Simulation summary

Crystal  Symmetry  Case  Theory  Be–As separation averaged over 4 neighbours of the defect's beryllium atom (64-site supercell, single-k-point sampling) [Å]
zinc-blende GaAs  F-43m  As on Ga's site next to Be on Ga's site, charge -1, Cs symmetry  HSE06 at r2SCAN's lattice  2.292